{"formula": "BaO3", "sg": "Aea2", "xc": "an optimally tuned hybrid (PBE-based)", "tuned share of exact exchange at short range [%]": 39.4, "spread of the Wannier function that it's tuned on [Å²]": 2.75}
{"formula": "MoZn6", "sg": "C2/m", "xc": "DFT (r2SCAN)", "density [g/cm³]": 8.09, "energy above competing phases [meV/atom]": 136, "cohesive energy [eV/atom]": 1.97, "states at Fermi level [per eV per atom]": 0.38}
{"formula": "ScZr3N4", "sg": "Cmmm", "case": "spin-orbit: if heavy", "xc": "DFT (r2SCAN)", "resistivity at 300 K of a square wire 8 nm wide in r2SCAN, with any correction for spin-orbit coupling [μΩ cm]": 24.3}
{"formula": "Ba5Te3I3", "sg": "C2/m", "xc": "DFT (r2SCAN)", "bulk modulus [GPa]": 21}